DFT results

| Compound | Method | Minimum bond length from adsorbed-species carbon to surface hafnium [Å] | Minimum bond length from adsorbed-species hydrogen to surface hafnium [Å] | r_max(Hf–C), adsorbate-internal bonds [Å] | Maximum C–C bond distance in the adsorbate [Å] |
|---|---|---|---|---|---|
| Hf(CH2)(CH3)Cp2 adsorbed on Hf/N-terminated HfN(100) | rev-vdW-DF2 | 2.35 | 2.33 | 2.55 | 1.43 |